r²SCAN predicts that RhTe3 (Pnnm) has a shear modulus μ of 37 GPa and a Young's modulus of 93 GPa.
r²SCAN gives the Cs2ZnGe4S10(100) surface (I-4) an E_surf of 0.22 J/m².